Q: What does HSE06 on r2SCAN geometries give for a Ga atom (neighbours O at 1.87, 1.93, 1.97 and 2.02 Å; H at 1.67 Å; nearest metal Ga at 2.82 Å; 1.67 Å from the defect) at an O vacancy with two H 3.9 and 4.1 Å away (charge 0; as two H on metals; the missing O was bonded to 3 Ga; the metals nearest to the vacant site are Ga at 2.1 Å, Ga at 2.1 Å, Ga at 2.8 Å, Ga at 2.9 Å and Ga at 2.9 Å) in amorphous indium gallium oxide with an atomic In:Ga ratio of 1:5 (remark: such values missed their lab check; a learned potential made the glass; includes a lasting rearrangement of the glass)?
A: The gallium-71 quadrupolar coupling C_Q is 18.1 MHz and the η$_{Q}$ is 0.51.

Task: estimate the HSE06 on r2SCAN geometries result for a Ga atom (bonded to 5 O; 3.53 Å from the defect) at interstitial H (charge -1; as H on metal; nearest metals Ga at 1.7 Å, Ga at 1.9 Å, Ga at 2.8 Å, Ga at 3.2 Å and Ga at 3.3 Å) in am-Ga$_{2}$O$_{3}$ (remark: such values missed their lab check; a learned potential made the glass; usually not the lowest form at this charge).
Answer: gallium-71 quadrupolar coupling C_Q -26.5 MHz